At the r²SCAN+rVV10 level, a surface Zn atom (bonded to 4 O; 2.6 Å below the adsorbate-free surface's top heavy atom) beside intact adsorbed (3-dimethylaminopropyl)dimethylindium on amorphous InGaZnO4 bearing 6.9 OH groups per square nanometer (surface coverage 0.86 nm⁻²) (remark: one small patch, and a learned potential made the glass; the surface is metastable, as it has a lower form; partly dissociated, with a bond stretched by over 18%; a bond of the surface opens) shows a shortest Zn-O bond distance of 1.88 Å and a largest bond length d(Zn–O) of 2.02 Å.